DFT results

Within GW (G0W0 from PBE), ZnSiN$_{2}$ in P3m1 is found to have a calculated smallest direct gap of 1.732 eV.

Within SevenNet-0 (machine-learned potential), ZrGe$_{3}$O$_{8}$ in Immm is found to have an energy of formation of -2.00 eV/atom.

Fe3AlH in Pm-3m (spins ferromagnetic) was studied in revPBE, where its calculated band gap equals 0.00 eV.

Ga4As3N in P-43m was studied in r²SCAN, where its volume equals 19.4 Å³/atom.

Within LDA, CsCl-type NiAl (remark: without LO-TO splitting) is found to have a top optical phonon of 310 cm-1.

Within PBE0@PBE, WMo$_{2}$S$_{6}$ in P3m1 ([11$\bar{2}$0] axis strained by +2%, remaining dimensions unchanged) is found to have a calculated band gap of 1.92 eV.

Within PBEsol+D3, Ag$_{2}$CuAl in P2/m is found to have a density of states within about 0.4 eV of the Fermi level of 0.256 states/eV per atom.

Within PET-OMat-S (machine-learned potential), Cs$_{2}$SnGeI$_{6}$ in P4/m is found to have an energy of formation of -1.01 eV/atom.